B2 CoFe, (110) slab, 10.0 Å slab by GGA-PBEsol (remark: doubtful: it includes the strain energy of another functional's geometry) -> surface energy 2.59 J/m2
ReWS₄ in Pm, #6, sheet, 2L by PBE+D3(BJ) -> work function 4.30 eV
TiSi2, (001) film, about 7 Å thick, with Sn for the outermost Si by WC -> density of states within about 0.2 eV of the Fermi level 0.583 states/eV per atom
Al3PAs2 in Cc, (010) surface, 11.9 Å film by SCAN -> electron affinity 4.41 eV
Li₂MnO₂ in P-3m1, #164, (0001) slab, 15.7 Å slab by PBE+U -> net magnetic moment 1.00 μB/atom
monoclinic NaOH in P21/m, (010) surface, 15.2 Å film by HSE06@PBE -> ionization energy 5.43 eV
ordered Cd₀.₅Hg₀.₅Se in P3m1, #156 by PBE+D3(BJ) -> theoretical gap between filled and empty levels 0.000 eV
HfZrN2Cl2 in R3m, neutral Zr interstitial, 24-atom cell by PBE+D3(BJ) (remark: doubtful: the moment doesn't fit the electron count, so bands are partly filled on this k-mesh) -> net spin moment of the cell 2.495 μB, largest spin moment on one atom 1.291 μB
In₃NPSb in P3m1, #156, (11-20) slab, 4.0 Å slab by WC -> electron affinity 3.52 eV
lutetium orthoniobate in P2/c, #13, neutral lutetium vacancy (V(Lu)), periodic cell with 24 atoms by r²SCAN -> net spin moment of the cell 3 μB, largest spin moment on one atom 0.451 μB
CrZnTe₂ in R-3m, #166, (11-20) slab, 3.9 Å slab by GGA-PBEsol (remark: not the ground state) -> work function 4.50 eV
SnGePCl in Pmn2₁, #31 by PBE+D2 (remark: doubtful: it includes the strain energy of another functional's geometry) -> formation energy -0.35 eV/atom